Computed values

AgAl3 (C2/m), (010) surface, 4.4 Å film
functional: PBE+D3(BJ)
work function φ: 4.34 eV

rhombohedral BiSbSTe₂ (No. 160), atomically thin sheet, 3 layers
functional: PBE+D3
remark: doubtful
work function φ: 4.01 eV

HfNbO4 (Pmmn), (010) surface, 5.4 Å film
functional: r²SCAN
work function φ: 3.14 eV

hexagonal tantalum monophosphide (11-20) surface (No. 187), 8.3 Å film
functional: LDA
work function φ: 4.47 eV

frohbergite (iron ditelluride), (110) surface, 11.9 Å film
functional: RPBE
remark: doubtful
work function φ: 4.63 eV

TaW6 (C2/m), (001) surface, 14.0 Å film
functional: GGA-PBEsol
work function φ: 4.15 eV

η-AuSn₄ (001) surface (No. 68), 6.7 Å film
functional: GGA-PBE
work function φ: 3.99 eV

tetragonal CaBGeP (100) surface (No. 129), 8.0 Å film
functional: GGA-PBEsol
work function φ: 3.73 eV